| Formula | Space group | Theory | Remark | net magnetization [μB per atom] |
|---|---|---|---|---|
| CeFePN | P4/nmm | r2SCAN | - | 0.00 |
| tetragonal NiZn3 | I4/mmm, no. 139 | r2SCAN | - | 0.00 |
| tetragonal PbThTe | P4/nmm, no. 129 | PBEsol | - | 0.00 |
| monoclinic Cd(NH3)2Cl2 | C2/m, no. 12 | r2SCAN+D4 | - | 0.00 |
| Ca(ClO2)2 | C2/m | r2SCAN+rVV10 | - | 0.00 |
| Na3YHg4 | Im-3m | r2SCAN | the magnetic order is undecided | 0.00 |
| tetragonal Nb5GaSn2 | I4/mcm, no. 140 | r2SCAN | - | 0.00 |
| KSr2Ni3N3 | Pmmm | r2SCAN | - | 0.00 |